Calculated properties

atomic Cl adsorbed on Si-terminated CoSi2(111) precovered with 16.1 Si per nm² (1.12 nm² cell) was studied in optB88-vdW//rev-vdW-DF2 (remark: the same calculation in rev-vdW-DF2 missed its lab check on clean surfaces), where its adsorption energy (negative if bound) equals -3.54 eV and its change in adsorption energy from the clean surface (positive if weaker) equals -0.38 eV. the reaction acac* + O* → CH3C(O)CHC(CH2)O* + OH* on Rh(111) (acac: acetylacetonate) was studied in optB88-vdW//rev-vdW-DF2 (remark: not checked against measurements), where its reaction energy (each species adsorbed separately) equals 0.01 eV. Within PBE0-D3(BJ)//ωB97X-D3(BJ), gaseous MoCp2Br2 (name: dibromobis(cyclopentadienyl)molybdenum) (remark: not checked against measurements) is found to have a vertical ionization energy of 6.69 eV, an adiabatic ionization energy of 6.52 eV, a vertical electron affinity of 0.42 eV, an adiabatic electron affinity (the anion is in loosely held pieces) of 1.77 eV and an anion vertical detachment energy (the anion is in loosely held pieces) of 3.22 eV. Within LAK on r2SCAN geometries, an O atom (bonded to 2 Ga; to 1 In, 1 Ga and 1 Zn without the defect; 2.74 Å from the defect) at an O vacancy (charge +2; the missing O was bonded to 1 In and 2 Ga; nearest metals In at 2.1 Å, Ga at 2.6 Å, Ga at 2.7 Å, Ga at 2.8 Å and Zn at 3.0 Å) in amorphous InGaZnO4 (remark: such values missed their lab check; a learned potential made the glass; includes a lasting rearrangement of the glass) is found to have a quadrupole coupling C_Q of ¹⁷O of -5.78 MHz. MoO2Cl2 adsorbed on a full inhibitor layer of CF3COOH (bound by CF3COOH + NH2* → C2O2F3* + NH3; 3.4 per nm²), less one molecule per cell, on amorphous Si3N4 with 4.3 NH2 and 4.3 NH per nm² (1.16 nm² cell) was studied in transition-state theory on rev-vdW-DF2//r2SCAN+rVV10 (remark: not checked against measurements; one patch of a glass that a learned potential made; the slab has a lower form; with estimated vibrations), where its Arrhenius activation energy of molecular desorption (400 °C) equals 0.77 eV, its log10 of the rate constant of molecular desorption in s⁻¹ (250 °C) equals 10.5, its log10 of the rate constant of molecular desorption in s⁻¹ (400 °C) equals 12.1 and its log10 of the rate constant of molecular desorption in s⁻¹ (550 °C) equals 13.2. Within ωB97M-V//ωB97X-D3(BJ), GaClBr2⁻(g) → GaBr2(g) + Cl⁻(g) (remark: not checked against measurements) is found to have a dissociation energy at 0 K of 2.45 eV. Within RPBE on r2SCAN+rVV10 geometries, lone nickel atom on a free-standing one-layer 1T-PtSe2 membrane with two Se vacancies, one in each face and as near each other as possible (remark: not checked against measurements) is found to have a barrier to pass through the sheet from where it lands of 0.98 eV. AlN(0001) with NH2 (θ = 3/4) and NH3 (θ = 1/4) coadsorbed on separate top-layer Al atoms was studied in r2SCAN on r2SCAN+rVV10 geometries (remark: the slab has an unscreened polarization field), where its electronic dielectric constant (in the middle of a thin slab, along its normal) equals 4.3.